DFT results

At the HSEsol level, a neutral interstitial hydrogen atom (H<sub>i</sub>) in cubic Zr<sub>2</sub>MoCu in Fm-3m (simulation box of 32 atoms) shows a near-Fermi-level density of states (DOS, window half-width ≈ 0.4 eV) of 0.573 states/eV per atom.
According to r2SCAN, a sheet of HfNbSn2S8 has a near-Fermi-level density of states (DOS, window half-width ≈ 0.4 eV) of 0.265 states/eV per atom.
At the r2SCAN+SOC level, molybdenum at the zirconium position (Mo<sub>Zr</sub>) (13-fold site) in monoclinic Co<sub>2</sub>Zr<sub>3</sub>Si<sub>4</sub> in C2/m (1-in-9 replacement) shows a near-Fermi-level density of states (DOS, window half-width ≈ 0.4 eV) of 0.564 states/eV per atom.
At the r2SCAN+D3(BJ) level, a neutral aluminum vacancy (V<sub>Al</sub>) in hexagonal Ti<sub>2</sub>Al in P-62m (simulation box of 36 atoms) shows a near-Fermi-level density of states (DOS, window half-width ≈ 0.4 eV) of 0.840 states/eV per atom.
At the r2SCAN level, tetragonal Y<sub>2</sub>AgGe<sub>2</sub> in P4/mbm shows a near-Fermi-level density of states (DOS, window half-width ≈ 0.4 eV) of 0.402 states/eV per atom.
At the r2SCAN level, a neutral platinum vacancy (V<sub>Pt</sub>) (site 1 of 2) in tetragonal MnRhPt<sub>6</sub> in I4/mmm (simulation box of 32 atoms) shows a near-Fermi-level density of states (DOS, window half-width ≈ 0.4 eV) of 1.014 states/eV per atom, a DOS spin polarization near E<sub>F</sub> of -0.22 %, a net μ<sub>spin</sub> per cell of 1.178 μB and a largest single-site spin moment (m<sub>max</sub>) of 4.258 μB.
According to rMS-RPBEl, copper at the nickel position (Cu<sub>Ni</sub>) (5-fold site) in tetragonal YNi<sub>3</sub>Si<sub>3</sub> in I4/mmm (1-in-12 replacement) has a near-Fermi-level density of states (DOS, window half-width ≈ 0.4 eV) of 0.360 states/eV per atom.
According to r2SCAN, a neutral magnesium-on-palladium antisite (Mg<sub>Pd</sub>) (6-fold site) in trigonal MgZrPd in P31m (simulation box of 27 atoms) (remark: doubtful: the average over energy may be far from the value at the Fermi level itself, and can even change the other way) has a near-Fermi-level density of states (DOS, window half-width ≈ 0.4 eV) of 0.793 states/eV per atom.
At the PBEsol level, tetragonal Rh<sub>3</sub>NiAl<sub>2</sub> in P4/mmm shows a near-Fermi-level density of states (DOS, window half-width ≈ 0.4 eV) of 0.849 states/eV per atom, a DOS spin polarization near E<sub>F</sub> of -39.00 % and a largest single-site spin moment (m<sub>max</sub>) of 0.778 μB.
At the optB88-vdW level, tetragonal Y<sub>5</sub>SnS<sub>4</sub> in I4/m shows a near-Fermi-level density of states (DOS, window half-width ≈ 0.4 eV) of 0.400 states/eV per atom.
According to r2SCAN+SOC, a neutral Zn vacancy (site 2 of 3) in Ag6Zn6Sn in C2/m (26-atom cell) has a near-Fermi-level density of states (DOS, window half-width ≈ 0.4 eV) of 0.283 states/eV per atom.
According to r2SCAN, silver at the rhodium position (Ag<sub>Rh</sub>) (site 5 of 7) in trigonal RhCo in P3m1 (14.3% Ag doping) has a near-Fermi-level density of states (DOS, window half-width ≈ 0.4 eV) of 1.011 states/eV per atom, a DOS spin polarization near E<sub>F</sub> of -32.38 %, a net μ<sub>spin</sub> per cell of 15.79 μB and a largest single-site spin moment (m<sub>max</sub>) of 2.160 μB.
At the r2SCAN level, a neutral iridium vacancy (V<sub>Ir</sub>) in tetragonal CaNb<sub>2</sub>Ir<sub>2</sub> in I4/mmm (simulation box of 25 atoms) shows a near-Fermi-level density of states (DOS, window half-width ≈ 0.4 eV) of 0.572 states/eV per atom.
According to r2SCAN+rVV10, cubic ordered Hf<sub>0.5</sub>Ti<sub>0.5</sub>Cr<sub>2</sub> in F-43m has a near-Fermi-level density of states (DOS, window half-width ≈ 0.4 eV) of 0.617 states/eV per atom.
At the HSE06 level, Sr4Au2N in I4/mmm shows a near-Fermi-level density of states (DOS, window half-width ≈ 0.4 eV) of 0.384 states/eV per atom.
According to r2SCAN, monoclinic RhCo<sub>3</sub>Ni<sub>2</sub> in Pm has a near-Fermi-level density of states (DOS, window half-width ≈ 0.4 eV) of 0.844 states/eV per atom, a DOS spin polarization near E<sub>F</sub> of -63.75 % and a largest single-site spin moment (m<sub>max</sub>) of 2.037 μB.